Calculated properties

m-HfO2(-111) chlorinated to 9.2 Cl per nm², reaction Hf(HCOO)3* + Cl* + HCOOH(g) → Hf(HCOO)4* + HCl(g) at a top Hf atom (originally bonded to 4 O and 3 Cl), 1.31 nm^2 surface supercell
functional: r2SCAN+rVV10
remark: not checked against measurements; includes the strain of a crowded layer; may include a rearrangement of the surface
reaction energy for uptake of the ligand: -0.91 eV